{"formula": "Ag2IrI6", "sg": "R-3", "xc": "r2SCAN+rVV10, for the best-conducting or the mean polarisation", "lowest plasmon resonance energy (max-conductivity or avg. polarization) [eV]": 17.63}
{"formula": "TiTa4C5", "sg": "I4/m", "xc": "r2SCAN, for the best-conducting or the mean polarisation", "remark": "above a zero of ε1 at 2.33 eV that is too damped to count", "lowest plasmon resonance energy (max-conductivity or avg. polarization) [eV]": 23.51}
{"formula": "ThIrP", "sg": "P-6m2", "case": "wavelength: 633, thickness: 10", "xc": "PBEsol, for the best-conducting or the mean polarisation", "remark": "above a zero of ε1 at 0.64 eV that is too damped to count", "lowest plasmon resonance energy (max-conductivity or avg. polarization) [eV]": 15.43}
{"formula": "Ca2GaGe3", "sg": "P63/mmc", "xc": "r2SCAN, for the best-conducting or the mean polarisation", "remark": "above a zero of ε1 at 1.04 eV that is too damped to count", "lowest plasmon resonance energy (max-conductivity or avg. polarization) [eV]": 14.15}
{"formula": "YRu2P2", "sg": "I4/mmm", "case": "wavelength: 633, thickness: 10", "xc": "PBEsol, for the best-conducting or the mean polarisation", "lowest plasmon resonance energy (max-conductivity or avg. polarization) [eV]": 20.01}
{"formula": "Li2CaRh", "sg": "Fm-3m", "xc": "r2SCAN, for the best-conducting or the mean polarisation", "remark": "above a zero of ε1 at 0.71 eV that is too damped to count", "lowest plasmon resonance energy (max-conductivity or avg. polarization) [eV]": 4.57}
{"formula": "Zr2SbP", "sg": "P63/mmc", "xc": "r2SCAN, for the best-conducting or the mean polarisation", "lowest plasmon resonance energy (max-conductivity or avg. polarization) [eV]": 18.01}
{"formula": "PdSeCl", "sg": "P42/mmc", "case": "wavelength: 633, thickness: 10", "xc": "r2SCAN+rVV10, for the best-conducting or the mean polarisation", "lowest plasmon resonance energy (max-conductivity or avg. polarization) [eV]": 4.41}
{"formula": "Li8AlN", "sg": "P3m1", "xc": "r2SCAN, for the best-conducting or the mean polarisation", "lowest plasmon resonance energy (max-conductivity or avg. polarization) [eV]": 5.42}
{"formula": "BaPbSn2", "sg": "P4/mmm", "xc": "r2SCAN, for the best-conducting or the mean polarisation", "lowest plasmon resonance energy (max-conductivity or avg. polarization) [eV]": 12.03}
{"formula": "BaCu2Sn2", "sg": "C2/m", "xc": "r2SCAN, for the best-conducting or the mean polarisation", "lowest plasmon resonance energy (max-conductivity or avg. polarization) [eV]": 11.71}
{"formula": "SrCaAu2", "sg": "Fm-3m", "case": "wavelength: 633, thickness: 10", "xc": "PBEsol, for the best-conducting or the mean polarisation", "remark": "above a zero of ε1 at 2.19 eV that is too damped to count", "lowest plasmon resonance energy (max-conductivity or avg. polarization) [eV]": 6.34}
{"formula": "BeSbBr4", "sg": "P-42c", "xc": "r2SCAN+rVV10, for the best-conducting or the mean polarisation", "lowest plasmon resonance energy (max-conductivity or avg. polarization) [eV]": 2.13}
{"formula": "AuCu3-type LuGa3", "xc": "r2SCAN, for the best-conducting or the mean polarisation", "lowest plasmon resonance energy (max-conductivity or avg. polarization) [eV]": 14.63}
{"formula": "AgTaNbS4", "sg": "P3m1", "xc": "r2SCAN+rVV10, for the best-conducting or the mean polarisation", "lowest plasmon resonance energy (max-conductivity or avg. polarization) [eV]": 0.87}
{"formula": "Mg2AuAl3", "sg": "R-3m", "xc": "r2SCAN, for the best-conducting or the mean polarisation", "lowest plasmon resonance energy (max-conductivity or avg. polarization) [eV]": 14.42}
{"formula": "BaAlSn", "sg": "P-6m2", "xc": "r2SCAN, for the best-conducting or the mean polarisation", "remark": "above a zero of ε1 at 0.76 eV that is too damped to count", "lowest plasmon resonance energy (max-conductivity or avg. polarization) [eV]": 10.78}
{"formula": "Pd6Zn2SiP", "sg": "P4mm", "case": "wavelength: 532, thickness: 10", "xc": "PBEsol, for the best-conducting or the mean polarisation", "lowest plasmon resonance energy (max-conductivity or avg. polarization) [eV]": 17.26}
{"formula": "BaCu4As2", "sg": "Cmmm", "xc": "r2SCAN+rVV10, for the best-conducting or the mean polarisation", "remark": "above a zero of ε1 at 1.58 eV that is too damped to count", "lowest plasmon resonance energy (max-conductivity or avg. polarization) [eV]": 13.19}
{"formula": "LiSrHg2", "sg": "Fm-3m", "xc": "r2SCAN, for the best-conducting or the mean polarisation", "remark": "above a zero of ε1 at 3.20 eV that is too damped to count", "lowest plasmon resonance energy (max-conductivity or avg. polarization) [eV]": 6.64}
{"formula": "MgHgCd", "sg": "I4mm", "xc": "r2SCAN, for the best-conducting or the mean polarisation", "lowest plasmon resonance energy (max-conductivity or avg. polarization) [eV]": 8.37}
{"formula": "CaPtN", "sg": "P4/mmm", "case": "wavelength: 633, thickness: 10", "xc": "PBEsol, for the best-conducting or the mean polarisation", "lowest plasmon resonance energy (max-conductivity or avg. polarization) [eV]": 3.88}
{"formula": "SrPtAl", "sg": "Pnma", "xc": "r2SCAN, for the best-conducting or the mean polarisation", "remark": "above a zero of ε1 at 7.08 eV that is too damped to count", "lowest plasmon resonance energy (max-conductivity or avg. polarization) [eV]": 12.39}
{"formula": "NbSbHS2", "sg": "P-6m2", "xc": "r2SCAN, for the best-conducting or the mean polarisation", "lowest plasmon resonance energy (max-conductivity or avg. polarization) [eV]": 1.72}
{"formula": "Pd2ZnAl", "sg": "Fm-3m", "xc": "r2SCAN, for the best-conducting or the mean polarisation", "lowest plasmon resonance energy (max-conductivity or avg. polarization) [eV]": 15.64}
{"formula": "NiAs-type PdSb", "xc": "r2SCAN, for the best-conducting or the mean polarisation", "lowest plasmon resonance energy (max-conductivity or avg. polarization) [eV]": 15.25}
{"formula": "Li4Au2InSn", "sg": "I-42d", "xc": "r2SCAN, for the best-conducting or the mean polarisation", "lowest plasmon resonance energy (max-conductivity or avg. polarization) [eV]": 2.70}
{"formula": "LuNiGe2", "sg": "Cmcm", "xc": "r2SCAN, for the best-conducting or the mean polarisation", "lowest plasmon resonance energy (max-conductivity or avg. polarization) [eV]": 17.10}
{"formula": "Li2PdBi", "sg": "F-43m", "xc": "r2SCAN, for the best-conducting or the mean polarisation", "lowest plasmon resonance energy (max-conductivity or avg. polarization) [eV]": 2.02}
{"formula": "Y2NiTe6", "sg": "Amm2", "xc": "r2SCAN+rVV10, for the best-conducting or the mean polarisation", "lowest plasmon resonance energy (max-conductivity or avg. polarization) [eV]": 16.70}
{"formula": "MoZn3", "sg": "Pm-3m", "xc": "r2SCAN, for the best-conducting or the mean polarisation", "lowest plasmon resonance energy (max-conductivity or avg. polarization) [eV]": 15.45}
{"formula": "BaBiPo2Te", "sg": "P21/m", "case": "wavelength: 633, thickness: 10", "xc": "r2SCAN, for the best-conducting or the mean polarisation", "remark": "above a zero of ε1 at 3.78 eV that is too damped to count", "lowest plasmon resonance energy (max-conductivity or avg. polarization) [eV]": 12.48}